Calculated properties

[RPBE//rev-vdW-DF2] reaction Rh(C2H4)2(Cp)* → Rh(C2H4)2* + (Cp)* on Rh(111) precovered with 5.1 O per nm², cell cross-section 1.57 nm^2 (remark: any barrier to entering the layer is left out; only an estimate, as no saddle converged): energy of the transition state relative to the gas-phase reactant = 1.49 eV
[transition-state theory on r²SCAN+rVV10] isolated Au(ads) at step B (triangular microfacet) of Ir(111) (remark: this method missed its lab check on barriers; the program warned about an electronic state; only a scale, as the barrier is under 3 kT): rate per path of hopping on the terrace (400 °C) = 6.3e+10 s⁻¹
[RPBE//r²SCAN+rVV10] α-cristobalite SiO₂(101) with a single-silanol surface concentration of 4.9 × 10¹⁴ cm⁻², reaction O-AlMeCl* + H2O2 → O-AlCl(OMe)* + H2O (oxidant's insertion; following O-H* + AlMe2Cl → O-AlMeCl* + CH4; the grafted Al is bonded to one O and one OH of the surface), slab area 1.63 nm² per cell (remark: not checked against measurements): adsorption energy before reaction (negative if bound) = -0.41 eV, reaction energy (from the separated reactants to the separated products) = -3.43 eV, reaction energy (from the separated reactants to the separated products, at the best site found) = -3.64 eV, reaction energy (from the separated reactants to the adsorbed products, before desorption) = -3.66 eV, desorption energy of the gaseous product = 0.23 eV
[r2SCAN] Al₃GaP₄ (P-43m), Ni-on-Al substitution (Ni(Al)), ordered alloy (remark: this charge state isn't settled): distance from the Ni atom to its nearest neighbour, P (charge +1) = 2.24 Å, displacement of the Ni atom from the lattice site (charge +1) = 0.01 Å
[r²SCAN+rVV10] ZnF₂(110) slab with one more ZnF₂ unit, reaction Zn(Me2amd)* + F* + H(Me2amd)(g) → Zn(Me2amd)2* + HF(g) (Me2amd = N,N'-dimethylacetamidinate) at the added Zn atom (originally bonded to 5 F), 1.65 nm^2 surface supercell (remark: not checked against measurements): reaction energy of the ligand's uptake = -0.33 eV
[PBEsol ΔSCF on r²SCAN+rVV10 geometries] bare Ru(0001), C atom (bonded to H and 2 C) of intact adsorbed HfCp2Me2, coverage 0.99 per nm² (remark: not checked against measurements; partly dissociated, with a bond stretched by over 18%): core-level C 1s binding-energy shift (relative to C bonded to H, 2 C and Hf in gaseous HfCp2Me2, after adding the adsorbate-free surface's work function) = -0.81 eV
[r²SCAN with a full core hole] amorphous In-Ga oxide (In:Ga = 1:5), mean spectrum of 8 random O atoms, defect-free, quenched sample 3, 1 eV broadening, energy scale calibrated to ZnO's measured peak (remark: such values missed their lab check; a learned potential made the glass): onset of the O K-edge absorption (where the cross-section reaches 0.25 Mb) = 532.58 eV, centroid of the O K-edge absorption (over 528 to 548 eV) = 538.75 eV, peak energy of the O K-edge absorption (1st of 2 peaks) = 534.5 eV, peak energy of the O K-edge absorption (2nd of 2 peaks) = 539.4 eV
[RPBE//rev-vdW-DF2] reaction Ti(C6H6)* → Ti* + C6H6* on Si/Ti-terminated C54-TiSi2(131) (axes a < b < c) (remark: a much lower path may exist; only an estimate, as no saddle converged): activation barrier from the adsorbed reactant = 1.44 eV
[PBEsol] individual niobium atom on otherwise adsorbate-free silicon (100) with rows of buckled dimers forming a p(2×2) structure (remark: the same calculation in r2SCAN+rVV10 missed its lab check on metal adatoms): adsorption energy from the free atom (negative if bound) = -6.748 eV
[HSE06] Al7BN8 (Cm), Pb on B's site, an ordered alloy (remark: a charge may not be stable; this method missed its lab check on levels): emission width at 300 K (hole capture at charge 0) = 0.65 eV
[rev-vdW-DF2] cluster of 2 antimony atoms on an octahedrally coordinated (1T) SnS₂ monolayer, prior to any reaction with the substrate (remark: the same calculation in r2SCAN+rVV10 missed its lab check): energy of the heaped or upright form less the flat-lying form = 0.34 eV
[r2SCAN] indium gallium oxide (amorphous, 2 In per 1 Ga), In atom (bonded to 6 O; 3.40 Å from the defect) at an O vacancy holding two H (charge +2; as one H on metal and a hydroxyl; the missing O was bonded to 2 In and 1 Ga; nearest metals Ga at 1.9 Å, In at 2.2 Å, In at 2.2 Å, In at 3.4 Å and In at 3.7 Å) (remark: such values missed their lab check, which had only other elements; a learned potential made the glass; the sign means little, as η is near 1): quadrupole coupling C_Q of ¹¹⁵In = 310 MHz, field-gradient asymmetry η = 0.94
[DD-PBE0 on HSE06 geometries] wurtzite gallium mononitride (P6₃mc), N-Mn pair (Nᵢ–Mn(Ga)), charge +1, spin 2, about Cs symmetry, nucleus: Ga with 4 N at 1.94 to 1.96 Å, 3.17 Å from the atom with the most spin, mean of 2 alike (remark: a state with opposed spins is lower; not HSE06's ground state): quadrupole coupling eQVzz/h of ⁶⁹Ga = 6.93 MHz, net spin on the atom (in its Voronoi cell) = 0.009 electrons
[HISS] an O vacancy near the interface of HfO2 on GaN(0001), 0.8 Å into the amorphous HfO2 from interface 1, the Ga face, (0001), of GaN against HfO2, at a site bonded to 1 Ga + 2 Hf (remark: one site in one model; includes a wider rearrangement of the stack; not converged with the cell's size; a lower structure may be missing; the same calculation in HSE06 missed its lab check): transition level above valence band of GaN (+2/0) = 2.43 eV
[HSE06] hafnium zirconate (Pc), F-C pair (F(O)–C(O)), polar orthorhombic phase, Hf and Zr in alternate (001) planes, charge -2, spin 1/2, on the O site with 1 Hf and 2 Zr at a mean 2.11 Å and the O site with 2 Hf and 2 Zr at a mean 2.19 Å, about C1 symmetry, nucleus: Zr with 7 O at 2.08 to 2.22 Å, 3.31 Å from the atom with the most spin: net spin on the atom (in its Voronoi cell) = 0.117 electrons, net s spin on the atom (in its PAW sphere) = 0.007 electrons, net d spin on the atom (in its PAW sphere) = 0.085 electrons
[binary-encounter-Bethe (BEB) theory on G0W0 levels//ωB97X-D3(BJ)] gaseous CaS, name: calcium monosulfide (remark: not checked against measurements): electron energy at the peak of the ionization cross section = 38 eV